Calculated properties

compound & space group & case & method & remark & surface formation energy [J/m^2] \\
\hline
Zr2NiS4 & Cm & (010) surface, 9.1 Å film & r²SCAN & - & 0.97 \\
Sc2Ag2C & R-3m, No. 166 & (11-20) facet, 9.7-Å-thick slab & r²SCAN & - & 1.37 \\
Ca3La4 & I4/mmm, No. 139 & (101) facet, 3.7-Å-thick slab & SOGGA & doubtful: it includes the strain energy of another functional's geometry & 0.75 \\
MnGa12 & Im-3, No. 204 & (001) facet, 11.2-Å-thick slab & r²SCAN & doubtful & 0.58 \\
ZrPd5In4 & P4/mmm, No. 123 & (101) facet, 9.8-Å-thick slab & r²SCAN & - & 1.34 \\
LaPtAs & P-6m2, No. 187 & (11-20) facet, 8.7-Å-thick slab & r²SCAN & - & 1.22 \\
ordered NaCl0.8Br0.2 & C2/m, No. 12 & (010) facet, 4.0-Å-thick slab & PBEsol+D3(BJ) & doubtful: it includes the strain energy of another functional's geometry & 0.44 \\
LaTiSb2 & P4/nmm, No. 129 & (100) facet, 12.7-Å-thick slab & r2SCAN+SOC & - & 1.07 \\
Al2BAs3 & Imm2 & (010) surface, 17.1 Å film & GGA-PBEsol & - & 1.03 \\
IrRh2Pt & R-3m, No. 166 & (11-20) facet, 8.1-Å-thick slab & HSE12s & doubtful: it includes the strain energy of another functional's geometry & 2.63 \\
TaGa2Al & I4/mmm, No. 139 & (100) facet, 7.6-Å-thick slab & GGA-PBEsol & - & 1.82 \\
HfTiN & P3m1, No. 156 & (11-20) facet, 12.4-Å-thick slab & PET-OMat-S (machine-learned potential) & - & 2.08 \\
Ca2LuSbO6 & R-3, No. 148 & (11-20) facet, 11.4-Å-thick slab & r2SCAN+D4 & doubtful: it includes the strain energy of another functional's geometry & 1.47 \\
Ba2CoB2O6 & C2/m, No. 12 & (100) facet, 12.5-Å-thick slab & r2SCAN+rVV10 & not the ground state; doubtful: it includes the strain energy of another functional's geometry & 0.93 \\
Zr4InGeN2 & P-6m2, No. 187 & (11-20) facet, 6.5-Å-thick slab & HSE & doubtful: it includes the strain energy of another functional's geometry & 1.69 \\
BiAlTe3 & P21/m, No. 11 & (001) facet, 21.4-Å-thick slab & HSE & - & 0.29 \\
Fr2AsOF5 & I4mm & (100) surface, 9.5 Å film & r²SCAN & doubtful: the cell isn't fully relaxed & 0.16 \\
σ-Ni2P2O7 & P21/c, No. 14 & (010) facet, 4.9-Å-thick slab & BEEF-vdW & not the ground state; doubtful: it includes the strain energy of another functional's geometry & 0.52 \\
Sr2In3Bi2 & C2/m, No. 12 & (110) facet, 14.2-Å-thick slab & N12 & doubtful: it includes the strain energy of another functional's geometry & 0.42 \\
HfIr2Zn & Fm-3m, No. 225 & (110) facet, 4.4-Å-thick slab & GGA-PBEsol & - & 2.11 \\
Cd5OS4 & I-4m2, No. 119 & (100) facet, 6.1-Å-thick slab & SevenNet-0 (machine-learned potential) & doubtful: the cells may differ in a second way, such as a distortion that only some of them made, so their differences needn't come from the stated change & 0.39 \\
RuIrPd & P3m1 & (11-20) surface, 4.1 Å film & r2SCAN+SOC & doubtful: it includes the strain energy of another functional's geometry & 2.66 \\
YbZn2As2 & P-3m1 & (11-20) surface, 8.3 Å film & HSE & doubtful: it includes the strain energy of another functional's geometry & 0.72 \\
La4YAu5 & P4/mmm, No. 123 & (110) facet, 7.8-Å-thick slab & PET-OMAD-S (machine-learned potential) & - & 0.74 \\
SrCuPtGe2 & I-4m2 & (100) surface, 10.7 Å film & HISS & doubtful: it includes the strain energy of another functional's geometry & 0.95 \\
FrLiZnPo2 & I-4m2, No. 119 & (100) facet, 6.8-Å-thick slab & GGA-PBEsol & - & 0.34 \\
Pb8Te & I4/mmm & (001) surface, 10.0 Å film & HSE & doubtful: it includes the strain energy of another functional's geometry & 0.27 \\
SrCa2Zn2 & I4/mmm, No. 139 & (100) facet, 4.9-Å-thick slab & TM & doubtful: it includes the strain energy of another functional's geometry & 0.55 \\
PbSnPo2 & R-3m, No. 166 & (11-20) facet, 9.2-Å-thick slab & PET-MAD-S 1.6 (machine-learned potential) & - & 0.19 \\
CaZnSn & Pnma & (001) surface, 15.9 Å film & r²SCAN & - & 0.90 \\
Mg3RhCu2 & P4/mmm & (110) surface, 4.4 Å film & HSE & doubtful: it includes the strain energy of another functional's geometry & 1.20 \\
ZnGaAsS & R3m, No. 160 & (11-20) facet, 17.6-Å-thick slab & r2SCAN+D3(BJ) & - & 0.75 \\